According to PBEsol, PdIr intermetallic in R3̄m has a V/N of 14.3 Å³/atom.